First-principles data

r2SCAN gives a (110)-oriented surface of AuNb2Ta3 in P4/mmm (9.4 Å thin film) a DOS near EF (about ±0.2 eV) of 1.104 states/eV per atom.
rev-vdW-DF2 predicts that a (001) slab of Ga4Ir2Sc3 (~14 Å thick, indexed on the ordered crystal's axes, outermost Ga replaced by Zn) has a DOS near EF (about ±0.2 eV) of 0.662 states/eV per atom.
rMS-RPBEl gives NiCoTe4 in C2/m a DOS near EF (about ±0.2 eV) of 0.395 states/eV per atom.
vdW-DF-cx predicts that a (100)-oriented surface of InZrSc2 in I4/mmm (13.1 Å thin film) has a DOS near EF (about ±0.2 eV) of 1.618 states/eV per atom.
HSE06 predicts that a (110)-oriented surface of Co2Fe3 in P4/mmm (7.9 Å thin film) has a DOS near EF (about ±0.2 eV) of 0.228 states/eV per atom, a spin polarization near EF of 15.18 % and a maximum local spin moment of 3.355 μ_B.
BEEF-vdW gives BiSn3Cu2Au2 in P3m1 a DOS near EF (about ±0.2 eV) of 0.412 states/eV per atom.
r2SCAN predicts that Rh5Ta4Mg in P4/mmm has a DOS near EF (about ±0.2 eV) of 0.764 states/eV per atom.
rVV10 gives the (010) surface of Ca3Al2Si2 in Immm (11.1 Å film) a DOS near EF (about ±0.2 eV) of 0.424 states/eV per atom.